DFT results

formula, case, functional, remark, result
isolated neutral Ne–I atom pair, energetically lowest electronic state obtained, scalar-relativistic r²SCAN, -, HOMO energy at 0.5 Å -2.36 eV; HOMO energy at 0.6 Å -3.17 eV; HOMO energy at 0.7 Å -3.87 eV; HOMO energy at 0.8 Å -4.04 eV; HOMO energy at 0.9 Å -3.93 eV; HOMO energy at 1 Å -3.89 eV
reaction Mo((CH3)3CNH)N* + H* → MoN* + (CH3)3CNH2* on Mo/N-terminated β-Mo2N(001), -, optB88-vdW//rev-vdW-DF2, "the same calculation in rev-vdW-DF2 missed its lab check; the saddle is only one stage's, and another may be higher; DFT didn't follow the whole path", barrier height from the separately adsorbed reactants 1.91 eV
"Ta(NMe2)5 adsorbed on fluorinated monoclinic HfO2(001), with 7.6 bridging F per nm²", "coverage 0.95 per nm², intact", r²SCAN+rVV10, "not checked against measurements; one of several forms of this termination; the surface is metastable, as it has a lower form", "adsorption energy, negative when adsorption is favourable -1.35 eV"
adsorbate-free Ir(111), "surface Ir atom (bonded to 9 Ir, and to Mo of the adsorbate; 0.2 Å above the adsorbate-free surface's top heavy atom) beside intact adsorbed MoF6, at a coverage of 0.98/nm²", RPBE ΔSCF on r²SCAN+rVV10 geometries, "its lab check passed, but had no case like this; partly dissociated, with a bond stretched by over 18%", "Ir 4f7/2 binding energy (referenced to the Fermi level, calibrated to one measured line) 60.64 eV; Ir 4f7/2 CLS relative to the substrate component -0.17 eV"
"atomic S adsorbed on hydroxylated α-Al2O3(0001), with 15.3 bridging OH per nm²", coverage 0.73 per nm², r²SCAN+rVV10, not checked against measurements, "adsorption energy, negative when adsorption is favourable -1.53 eV"
zinc-blende gallium monoarsenide, "v_Ga defect, charge -2, spin 1/2, about C3v symmetry, nucleus: Ga with 4 As at 2.45 to 2.46 Å, 4.73 Å from the atom with the most spin, mean of 3 alike", PBEsol on HSE06 geometries, sensitive to the k-mesh, atomic spin population (Voronoi partitioning) 0.000 electrons
a Ga vacancy with added H near the interface of amorphous Al2O3 on amorphous InGaZnO4, 2.2 Å into the amorphous InGaZnO4 from interface 1, DFT-HSE06, one site in one model; includes a wider rearrangement of the stack; the passivant doesn't stay bonded at the defect; its depth differs with its charge; not checked against measurements, "energy required to remove the H atom to a free neutral atom at fixed defect charge +3 3.95 eV; energy required to remove the H atom to a free neutral atom at fixed defect charge +2 4.99 eV; energy required to remove the H atom to a free neutral atom at fixed defect charge +1 4.24 eV; energy released on binding a free H atom, with the Fermi level at mid-gap of amorphous InGaZnO4 4.61 eV"
3-layer stack of GaSe in AbbA CaaC AccA stacking, "stacking listed bottom to top, anions in uppercase", rev-vdW-DF2, not checked against measurements, interlayer distance between the facing atomic planes of layers 1 and 2 from the bottom 3.215 angstrom; interlayer distance between the facing atomic planes of layers 2 and 3 from the bottom 3.248 angstrom
Mo substituting for one Sc atom at a depth of 4.8 Å in Sc-terminated ScSi(010), axes c < a < b, BEEF-vdW on rescaled rev-vdW-DF2 geometries, "the same calculation in rev-vdW-DF2 missed its lab check on pure metals; run without spin, though it may be magnetic", substitution energy of Mo for Sc relative to bulk Mo and bulk Sc 1.36 eV
gaseous BCl2(OEt), name: dichloro(ethoxy)borane, PBE0-D3(BJ)//ωB97X-D3(BJ), not checked against measurements; the ion is at best metastable; a dipole-bound anion wouldn't show in this basis, adiabatic electron affinity EA_ad -0.22 eV
the gas-phase ligand exchange AlH(CH3)2 + Si2H6 → AlH2(CH3) + CH3SiH2SiH3, -, ωB97X-D3(BJ), -, "ΔS‡ (298 K, 1 bar, singlet path, vs. separated reactants) -179.6 J/(mol K); ZPE contribution to ΔH‡ relative to the separated reactants on the singlet surface 12.7 kJ/mol"
amorphous Si36O75H6 cell representing SiO2 with one OH per six silicon atoms, "reaction Si-O + H2 → Si-H + H-O of one molecule with one Si-O bond, lowest-lying among such bonds considered", r²SCAN on r²SCAN+rVV10 geometries, the same calculation in r2SCAN+rVV10 missed its lab check on reaction energies; the glass is a bond-switching model, "Δ_rE relative to the infinitely separated molecule and glass, negative if exoergic 0.67 eV"